compound & method & zero-phonon transition energy [eV] & Huang-Rhys coupling constant S & radiative time constant τ$_R$ [ns] \\
\hline
NV defect (q = −1) in 3C-SiC with strain components of +1.45%, +1.45% and −1.1% & VASP (PBE, k-mesh) & 0.7769 & 0.932 & 161 \\